First-principles data

We ran r2SCAN on Sc4Ga2O9 (P2_1/c) and found that its magnetic moment is 0.00 μB per atom.
When KHoTe2 (R-3m) is calculated with HSE06 (remark: 4f levels left out), the calculated least direct gap is 3.05 eV and the calculated band gap with spin-orbit coupling is 1.65 eV.
When LaAu2Zn4 (P4_2/mnm) is calculated with r2SCAN, the formation energy is -0.48 eV per atom.
When La2IrSi3 (P6/mmm) is calculated with r2SCAN, the bulk modulus is 104 GPa.